Computed values

| Compound | Space group | System | Theory | Result |
|---|---|---|---|---|
| NaGaO2 | Pna21 | (010) surface, 7.2 Å film | hybrid DFT (HSE06) | surface energy 1.15 J/m² |
| As2 Ba2 Pt1 | C2/m | - | DFT (r2SCAN) | density of states within about 0.2 eV of the Fermi level 0.411 states/eV per atom |
| Ag1 Au1 Cs3 I1 | C2/c | - | hybrid DFT (HSE06) | calculated band gap 2.09 eV |
| C1 N2 Nb2 V1 | Pm | - | HSE12s | density of states within about 0.4 eV of the Fermi level 0.375 states/eV per atom |